1. hydroxylated monoclinic HfO2(-111), with 2.3 terminal OH and 2.3 bridging OH per nm², Cl atom (bonded to Nb; Cl-Nb 2.33 Å) of intact adsorbed NbCl5, coverage 0.76 per nm²: r2SCAN ΔSCF on r2SCAN+rVV10 geometries (remark: not checked against measurements; a bond of the surface opens) Cl 2p3/2 CLS relative to gas-phase NbCl5 (Cl bonded to Nb, averaged over 5 atoms) -2.28 eV, ΔBE_i(Cl 2p3/2) vs. gas-phase NbCl5 (Cl bonded to Nb), mean over 5 such atoms -1.22 eV, ΔBE_final(Cl 2p3/2) vs. Cl bonded to Nb in gas-phase NbCl5, averaged over 5 atoms of this kind -1.06 eV
2. (0001) face of wurtzite-structure ZnO after hydroxylation, carrying 5.6 OH bridges per nm², Ta atom (in Cl4Ta; bonded to 4 Cl, and to 2 O of the surface) of reacted TaCl5 (split into Cl4Ta (on O and Zn) and Cl (on Zn)), surface coverage 0.92 nm⁻²: r2SCAN+rVV10 (remark: the slab has an unscreened polarization field; other products may be lower) d_min(Ta–Cl) 2.31 angstrom, longest Ta–Cl bond 2.68 angstrom, minimum Ta–O bond distance to the substrate 1.81 angstrom, max. Ta-O bond length (adsorbate-substrate) 2.04 angstrom, z coordinate relative to the highest non-hydrogen atom of the slab without adsorbate 1.9 angstrom
3. tetragonal (P42/nmc) ZrO2 with Be on 3.12% of the cation sites and compensating vacancies on 1.56% of the O sites, clamped to the polar phase's (001) plane at 0% biaxial strain, in its own lowest orientation, one quasi-random Zr31BeO63 cell: r2SCAN+rVV10 (remark: this method missed its lab check) energy difference from the polar Pca2_1 film, E − E_film(Pca2_1) 1.2 meV per formula unit
4. one Se atom on a suspended h-BN monolayer with an SW defect, incident from below and resting where it lands, relaxed defect with inequivalent faces: r2SCAN+rVV10 (remark: bonds of the sheet break open; the atom heals the defect) guest z-position relative to the sheet's mid-plane, positive upward -2.16 angstrom, net Bader charge of selenium -0.74 e, PAW-sphere magnetic moment of Se 0.00 μB, shortest distance between the guest Se and the B atoms of the sheet 1.99 angstrom, largest atomic shift in the 2D host lattice 0.84 angstrom, net spin moment 0.00 μB
5. Sn(CH3)4 + CH3 → Sn(CH2)(CH3)3 + CH4 (abstraction, gas phase): r2SCAN-D4//ωB97X-D3(BJ) (remark: the same calculation in ωB97M-V missed its lab check on activation energies) activation enthalpy at 298 K relative to the separated reactants on the doublet surface 39.7 kJ mol⁻¹
6. amorphous InGaZnO4 of low density (5.53 g/cm³), O atom (neighbours Ga at 1.76 Å (which has 4 O), Ga at 1.79 Å (4 O)), defect-free, quenched sample 5, 1 eV broadening, energy scale calibrated to ZnO's measured peak: r2SCAN with half a core hole (remark: not checked against measurements; a learned potential made the glass) O K-edge absorption intensity at the top of peak 1 of 2 (as a cross section) 1.07 Mb, maximum cross-section σ_max of O K-edge absorption peak 2 of 2 1.12 Mb
7. the reaction SiH2I2* → SiH2I* + I* on Si-terminated CoSi2(111) precovered with 6.3 CH2CHCH2 per nm², 1.12 nm² cell: harmonic transition-state theory on optB88-vdW//rev-vdW-DF2 (remark: the same calculation in rev-vdW-DF2 missed its lab check on clean surfaces' barriers; the surface itself rearranges; the search may have missed a lower arrangement of the layer; a lower path may have been missed; no saddle, and the path may rise further) log10(k_1/s⁻¹), forward step, T = 200 °C -8.7, log10(k_1/s⁻¹), forward step, T = 300 °C -4.7, log10(k_1/s⁻¹), forward step, T = 400 °C -1.9, common logarithm of the reaction probability per surface collision from the gas phase at 300 °C, layer blocking not included -16.3
8. amorphous In-Zn oxide (In:Zn = 1:2), O atom (neighbours Zn at 1.98 Å (which has 4 O), Zn at 2.04 Å (4 O), Zn at 2.06 Å (4 O), In at 2.17 Å (6 O)), defect-free, quenched sample 7: r2SCAN ΔSCF (remark: not checked against measurements; a learned potential made the glass) O 1s XPS binding energy shift vs. the mean over O atoms in the defect-free film 0.17 eV
9. hexagonal TaSi2 (#180), free-standing wire, 0.83 nm across and running along [2-1-10],, 18 atoms/cell, cell formula Ta6Si12: PBEsol on rescaled r2SCAN geometries (remark: not checked against measurements; partly reconstructed from the ideal cut) E − E_bulk per atom at 0 K 0.991 eV atom⁻¹, surface excess energy based on nominal area at 0 K 2.30 J m-2
10. reaction SiH3N(CH3)2* → N(CH3)2* + SiH3* on Si-terminated PtSi(011) (axes b < a < c) precovered with 3.8 CH2CHCH2 per nm², supercell area of 1.58 nm²: harmonic transition-state theory on RPBE//rev-vdW-DF2 (remark: any barrier to entering the layer is left out; may be too fast, as any rise to the separated fragments isn't counted) common logarithm of the reaction probability per surface collision from the gas phase at 300 °C, layer blocking not included -20.8
11. ferroelectric Pca2_1 Hf0.5Zr0.5O2(001) film sandwiched between Mo(110) electrodes under short-circuit conditions, 8 cation planes thick, ordered alloy, bcc Mo strained to fit the film, abrupt single-domain model, polarization counted from cubic fluorite, with Ta in place of all the outermost cations and 1/2 O added for each outermost cation at its top interface, polarized toward the top interface: TASK on r2SCAN+rVV10 geometries (remark: not checked against measurements) Φ_n(top interface) − Φ_n(stoichiometric top interface) -0.13 eV
12. O migration at Pd(111) (toward the bulk), 5.0 at./nm² of adsorbed O (3 per simulation cell), weakest-bound atom migrating from the shallower (≤ 2.15 Å) to the deeper (2.15–4.3 Å) subsurface region, most stable site in each, others as surface spectators: BEEF-vdW + harmonic transition-state theory on rescaled rev-vdW-DF2 geometries and vibrations (remark: not checked against measurements) decimal logarithm of the rate constant k in reciprocal seconds at 200 °C -3.5, decimal logarithm of the rate constant k in reciprocal seconds at 300 °C -0.6, decimal logarithm of the rate constant k in reciprocal seconds at 400 °C 1.4
13. amorphous In-Ga-Zn oxide (In:Ga:Zn = 4:1:1), Ga atom (bonded to 5 O; 3.02 Å from the defect) at an O vacancy with one H 4.1 Å away (charge -1; as H on metal; the missing O was bonded to 3 In and 1 Ga; the metals nearest to the vacant site are In at 1.6 Å, In at 1.7 Å, In at 2.5 Å, In at 3.3 Å and In at 3.4 Å): LAK on r2SCAN geometries (remark: such values missed their lab check; a learned potential made the glass; it may ionize in a larger cell; metals trap two of the electrons, and in HSE06 such forms are almost never as stable as charge +1; the sign means little, as η is near 1) ⁷¹Ga quadrupolar coupling constant C_Q 5.9 MHz
14. the reaction BH3* → BH2* + H* on Ru(0001) precovered with 3.1 Me-amd per nm², 1.59 nm² cell, Me-amd: N,N'-dimethylacetamidinate: optB88-vdW//rev-vdW-DF2 (remark: not checked against measurements) reaction energy with each species adsorbed separately 0.02 eV
15. pristine (-111) facet of monoclinic-phase ZrO2, ordered monolayer of the sulfonic acid C4H10O3S (R-SO3H → RSO3* + H*, R = butyl, H* on a surface anion): optB88-vdW on rev-vdW-DF2 geometries (remark: this kind of calculation missed its lab check) most favorable packing density by energy per molecule (2.25 or 4.51) 2.25 molecules/nm²
16. reaction CH2CHO* + O* → CH2CO* + OH* on the Pt(111) surface: rev-vdW-DF2 length of the breaking C-H bond in the transition state 1.45 angstrom, transition-state H–O distance for the bond being formed 1.15 angstrom, magnitude of the imaginary frequency at the transition state in the rigid-slab approximation 958 1/cm, transition-state net Bader charge of the adsorbate -0.44 e, ZPE correction to E_a,fwd -0.16 eV